Calculated properties

TlGd3O6 [C2/m, monoclinic]; r2SCAN meta-GGA; average volume per atom: 14.4 Å³/atom
EuPdBi [P63mc, hexagonal]; r2SCAN meta-GGA; average volume per atom: 25.6 Å³/atom
GdZrN2 [R-3m, rhombohedral]; DFT (PBE); compression modulus: 197 GPa
TlFeSe2 [C2/m, monoclinic]; DFT (PBE); magnetic moment per atom: 0.00 μ_B/atom